crystal & space group & system & theory & remark & ΔE_sub [eV] \\
\hline
MgAg2Sn & P4/mmm & Sn-site In, 1 out of 8 & TM & doubtful: it includes the strain energy of another functional's geometry & 0.1 \\
Ba2LaTaO6 & C2/m & Pb substituting for Ta, 1 in 4 & PET-OMat-S (machine-learned potential) & - & 8.4 \\